anatase-type TiO2 containing 1 oxygen vacancy and 1 Ti-site Be for every 12 formula units (lowest arrangement found, stress-free, space group Cm, the ideal anatase cell's axes a ≤ b, single domain at 0 K and fixed strain) was studied in r2SCAN+rVV10 with PBEsol's Born charges and ε∞ (remark: this method missed its lab check), where its dielectric constant along a between fields of ±1 MV/cm equals 43.9, its field-induced polarization along a at 1 MV/cm equals 3.80 μC/cm² and its stored energy density at 1 MV/cm along a equals 1.89 J/cm³.
Within LDA, rutile TiO2 with 1 Mg for Ti and 1 W for Ti in 8 formula units (lowest arrangement found, stress-free, space group P1, the ideal rutile cell's axes a ≤ b, single domain at 0 K and fixed strain) (remark: the same calculation in r2SCAN+rVV10 missed its lab check; seems to include a switch that may be irreversible; the cell is polar, so this may be a frozen ferroelectric's response; undoped rutile TiO2 comes out much too soft) is found to have a relative permittivity εr in the b direction from the D–E chord between ±1 MV/cm of 165, a polarisation response to a 1 MV/cm field along b, in the less polarisable sense of 11.54 μC/cm², an energy storage density at 1 MV/cm along b, in the stiffer direction of 4.23 J/cm³, an induced polarization ΔP at E = 1 MV/cm in the more polarizable sense of b of 17.58 μC/cm² and a b-axis energy storage density (ESD) at 1 MV/cm in the softer sense of 4.24 J/cm³.